Calculated properties

Crystal	System	Theory	Remark	Result
α-cristobalite SiO₂(101) surface with 4.9 single silanol groups per nm²	P atom (in F4P; bonded to 4 F, and to O of the surface) of reacted PF5 (split into F4HOP (with OH from the slab, with no bond to the surface) and F (on Si)), adsorbate coverage of 0.61 per nm²	r2SCAN ΔSCF on r2SCAN+rVV10 geometries	its lab check passed, but had no case like this; other products may be lower	P 2p3/2 core-electron binding energy (CEBE) from the adsorbate-free substrate's vacuum level on a scale anchored to one measured line 142.51 eV
bare RuAl(110) surface	P atom (bonded to 2 Ru and 2 Al of the surface) of reacted PCl3 (split into P (on Al and Ru) and 3 × Cl (on Al and Ru)), adsorbate coverage of 1.00 per nm²	PBEsol ΔSCF on r2SCAN+rVV10 geometries	its lab check passed, but had no case like this; other products may be lower	E_B(P 2p3/2) (E_F = 0, calibrated to one experimental line) 128.72 eV
amorphous Al₂O₃ with 7.2 F atoms/nm²	P atom (bonded to 3 H, and to Al of the surface) of intact adsorbed PH3, adsorbate coverage of 0.90 per nm²	r2SCAN ΔSCF on r2SCAN+rVV10 geometries	its lab check passed, but had no case like this; one small patch, and a learned potential made the glass; the surface is metastable, as it has a lower form	P 2p3/2 core-electron binding energy (CEBE) from the adsorbate-free substrate's vacuum level on a scale anchored to one measured line 138.41 eV
amorphous HfO₂ bearing 6.7 OH groups per square nanometer	P atom (bonded to 3 H, and to Hf of the surface) of intact adsorbed PH3, adsorbate coverage of 0.84 per nm²	PBEsol ΔSCF on r2SCAN+rVV10 geometries	its lab check passed, but had no case like this; one small patch, and a learned potential made the glass	P 2p3/2 core-electron binding energy (CEBE) from the adsorbate-free substrate's vacuum level on a scale anchored to one measured line 135.87 eV
clean C54 TiSi₂(001) surface	P atom (in PH2; bonded to 2 H, and to Si and Ti of the surface) of reacted PH3 (split into PH2 (on Si and Ti) and H (on Si and Ti)), adsorbate coverage of 0.64 per nm²	r2SCAN ΔSCF on r2SCAN+rVV10 geometries	its lab check passed, but had no case like this; the thin slab distorts; the surface is metastable, as it has a lower form; other products may be lower	E_B(P 2p3/2) (E_F = 0, calibrated to one experimental line) 129.81 eV
SiO₂ on (001) silicon	added P atom (bonded to 3 O at 1.61 to 1.65 Å; 3.1 Å into the amorphous SiO2 from the interface) at a Si dangling bond (backed by three O) with P in place of the Si (charge 0; 3.1 Å into the amorphous SiO2 from the interface) in a stack	r2SCAN ΔSCF on HSE06 geometries	atoms' shifts narrowly missed their lab check; one small model of the interface	B.E. of the P 2p3/2 photoelectron line w.r.t. E_v of Si, after calibration to one measured line 133.05 eV
(2×2)-O_hcp/Ru(0001) at θ_O = 0.25	P atom (in PH2; bonded to 2 H, and to 3 Ru of the surface) of reacted PH3 (split into PH2 (on Ru) and H (on Ru)), adsorbate coverage of 0.99 per nm²	RPBE ΔSCF on r2SCAN+rVV10 geometries	its lab check passed, but had no case like this; other products may be lower	E_B(P 2p3/2) (E_F = 0, calibrated to one experimental line) 129.56 eV
p(2×2) asymmetric-dimer reconstruction of clean Si(100)	P atom (bonded to 3 H, and to Si of the surface) of intact adsorbed PH3, adsorbate coverage of 0.85 per nm²	r2SCAN ΔSCF on r2SCAN+rVV10 geometries	its lab check passed, but had no case like this	P 2p3/2 core-electron binding energy (CEBE) from the adsorbate-free substrate's vacuum level on a scale anchored to one measured line 136.98 eV
(2×2)-O_fcc/Ir(111) at θ_O = 0.25	P atom (in HP; bonded to H, and to O and 2 Ir of the surface) of reacted PH3 (split into HP (on Ir and O), OH (with O from the slab, with no bond to the surface) and H (on Ir)), adsorbate coverage of 0.98 per nm²	RPBE ΔSCF on r2SCAN+rVV10 geometries	its lab check passed, but had no case like this; other products may be lower	E_B(P 2p3/2) (E_F = 0, calibrated to one experimental line) 130.74 eV
bare β-Si3N4(0001)	P atom (bonded to 3 H, and to Si of the surface) of intact adsorbed PH3, coverage 0.67 per nm²	HSE06 ΔSCF on r2SCAN+rVV10 geometries	its lab check passed, but had no case like this; the surface is metastable, as it has a lower form; at best metastable, as a reacted form is lower	P 2p3/2 core-electron binding energy (CEBE) from the adsorbate-free substrate's vacuum level on a scale anchored to one measured line 137.64 eV
bare NiAl(110) surface	P atom (bonded to 3 H, and to Ni of the surface) of intact adsorbed PH3, adsorbate coverage of 1.08 per nm²	RPBE ΔSCF on r2SCAN+rVV10 geometries	its lab check passed, but had no case like this	E_B(P 2p3/2) (E_F = 0, calibrated to one experimental line) 130.90 eV